K₄ZnW₃O₁₂ (space group P2₁2₁2₁, orthorhombic), gap: HSE06, wavelength: 633, height: 127
functional: MPB, on r2SCAN with the gap of HSE06
minimum center-to-center spacing of two waveguides at a wavelength of 633 nm: 2266 nm